First-principles data

r2SCAN+rVV10 predicts that copper at the titanium position in ramsdellite TiO2 (1 in 8) (remark: doubtful) has a calculated widest gap near the Fermi level of 1.881 eV. When undoped TiO2 (phase not stated) is measured, the band gap is 3.2 eV (bulk).
PBEsol+D3 gives neutral lithium at an interstitial site in MgCd2Zn2O5 in I-4m2 (50-atom cell) a calculated widest gap near the Fermi level of 0.555 eV and a calculated gap between filled and empty levels of 0.000 eV.
sX-LDA gives Cl substituting for F (site 4 of 4) in Sr4Zn3F14 in P-62m (1 in 28) a calculated widest gap near the Fermi level of 7.011 eV and a calculated gap between filled and empty levels of 7.011 eV.
r2SCAN+D3(BJ)-ATM predicts that selenium at the phosphorus position (site 3 of 4) in Al8P5As3 in Cm (1 in 10) has a calculated widest gap near the Fermi level of 1.989 eV and a calculated gap between filled and empty levels of 0.000 eV.
rVV10 predicts that arsenic at the oxygen position in AgNCO in P21/m (1 in 8) has a calculated widest gap near the Fermi level of 1.486 eV and a calculated gap between filled and empty levels of 0.202 eV.
mBEEF predicts that sulfur at the phosphorus position in B2PAs in Cm (under +1.2% of biaxial strain in the (10-10) plane ({211} on the underlying cubic axes), 1 in 9) has a calculated widest gap near the Fermi level of 1.207 eV and a calculated gap between filled and empty levels of 0.000 eV.
hybrid DFT (HSE06) gives a neutral silicon vacancy defect (next to 4 Ge) in SnGeSi in I-4m2 (30-atom cell) a calculated widest gap near the Fermi level of 0.466 eV and a calculated gap between filled and empty levels of 0.000 eV.
mBEEF gives SnSi7Ge8 in Pmm2 a calculated widest gap near the Fermi level of 0.752 eV and a calculated gap between filled and empty levels of 0.752 eV.
hybrid DFT (HSE06) gives rhodium at the germanium position (site 2 of 2) in GeS2 in Fdd2 (1 in 12) (remark: doubtful) a calculated widest gap near the Fermi level of 1.199 eV. In the lab, undoped GeS2 (phase not stated) shows a band gap of 3.4 eV.
PBE0 predicts that a neutral astatine vacancy defect (7-fold site) in BaH2At in Cm (32-atom cell) (remark: doubtful: it relaxed to a cell whose proportions differ from the given one's by over 8%) has a calculated widest gap near the Fermi level of 2.775 eV, a calculated gap between filled and empty levels of 1.702 eV, a net spin moment of the cell of 1 μB and a largest spin moment on one atom of 0.024 μB.
B3LYP+SOC gives neutral cadmium on the tellurium site (next to 1 Cd and 3 Zn) in Cd3Zn3S4Te2 in Cm (36-atom cell) a calculated widest gap near the Fermi level of 1.608 eV and a calculated gap between filled and empty levels of 1.608 eV.
B3PW91 gives phosphorus at the selenium position (site 3 of 3) in Hf3Sn2S7Se3 in P3m1 (1 in 9) (remark: doubtful) a calculated widest gap near the Fermi level of 0.600 eV.
DFT-PBEsol gives magnesium at the hafnium position in monoclinic HfO2 (1 in 8) a calculated widest gap near the Fermi level of 3.918 eV and a calculated gap between filled and empty levels of 0.042 eV. Experiment gives undoped HfO2 (monoclinic, P21/c) a band gap of 5.8 eV.
hybrid DFT (HSE06) predicts that fluorine at the oxygen position (next to 2 Zr) in Gd2Zr2O7 in Fd-3m (1 in 28) has a calculated widest gap near the Fermi level of 2.892 eV, a calculated gap between filled and empty levels of 1.403 eV, a net spin moment of the cell of 55 μB and a largest spin moment on one atom of 6.934 μB.
BEEF-vdW gives antimony at the selenium position (3-fold site) in rhombohedral Bi2Se3 in R-3m (1 in 21) a calculated widest gap near the Fermi level of 0.230 eV and a calculated gap between filled and empty levels of 0.000 eV. Experiment gives undoped Bi2Se3 (tetradymite, R-3m) a band gap of 0.27 eV (298 K).
HISS predicts that germanium at the silicon position in a sheet of ScSiSe3 (1 in 8) has a calculated widest gap near the Fermi level of 2.603 eV and a calculated gap between filled and empty levels of 2.603 eV.